Compound; Space group; Functional; Result
Tl3Sr2NpS6; C2/m; r2SCAN+rVV10; Np-projected spin moment magnitude from a calculation with spin-orbit coupling 2.20 μB
BaBiFMn; No. 129; r2SCAN+rVV10; Mn-projected spin moment magnitude from a calculation with spin-orbit coupling 4.26 μB